Calculated properties

1. BaTiBi$_3$ (space group P6$_3$/mmc): PET-OMAD-S (machine-learned potential) elastic constant C44 21.64 GPa, Poisson's ratio (Hill average) 0.346, longitudinal speed of sound in a polycrystal 2.710 km/s, transverse speed of sound in a polycrystal 1.316 km/s, elastic Debye temperature 141.5 K
2. VPd (space group P4/mmm): MEAM (force field) elastic constant C44 116.8 GPa, Poisson's ratio (Hill average) 0.371, longitudinal speed of sound in a polycrystal 5.770 km/s, transverse speed of sound in a polycrystal 2.610 km/s, elastic Debye temperature 360.5 K
3. Ti2PdSi2 (space group P4/mbm): MACE-MPA-0 (machine-learned potential) elastic constant C44 104.0 GPa, Poisson's ratio (Hill average) 0.292, longitudinal speed of sound in a polycrystal 6.454 km/s, transverse speed of sound in a polycrystal 3.496 km/s, elastic Debye temperature 472.5 K
4. Ta8RuAlC6 (space group P-6m2): PET-MAD-S 1.6 (machine-learned potential) elastic constant C44 111.0 GPa, Poisson's ratio (Hill average) 0.287